DFT results

Within r2SCAN, S at the Σ13 (510)[001] symmetric tilt grain boundary in fcc Cu (most stable interstitial site, one solute atom per 0.98 nm²) (remark: this method missed its lab check) is found to have a segregation energy from a substitutional site in bulk Cu (negative if bound) of -0.83 eV.

Within r2SCAN, chlorine at the coincidence-lattice interface between Cu(111) and the Al-terminated (0001) face of wurtzite-structure AlN (substituting for Cu 1.3 Å from the interface plane, one solute atom per 0.72 nm², matched at 13:9 surface cells, rotated by 13.9°, AlN strained by -2.2% and -2.2%) (remark: not checked against measurements; an idealized interface, with no sites tried inside the AlN) is found to have a segregation energy from a substitutional site in bulk Cu (negative if bound) of -1.88 eV.

Within r2SCAN, ruthenium at the coincidence interface joining the (111) face of copper to the tantalum-terminated (0001) face of trigonal Ta2N (substituting for Cu 3.1 Å from the interface plane, one solute atom per 0.72 nm², matched at 13:9 surface cells, rotated by 13.9°, Ta2N strained by -1.2% and -1.2%) (remark: not checked against measurements; an idealized interface, with no sites tried inside the Ta2N) is found to have a segregation energy from a substitutional site in bulk Cu (negative if bound) of -0.05 eV.

Si at the coincidence interface of Cu(111) with bcc Ta(110) (substituting on the most open Cu site, one solute atom per 0.78 nm², matched at 14:10 surface cells, rotated by 10.2°, Ta strained by 3.1% and -2.7%) was studied in r2SCAN (remark: not checked against measurements; an idealized interface, with no sites tried inside the Ta), where its segregation energy from a substitutional site in bulk Cu (negative if bound) equals -0.34 eV.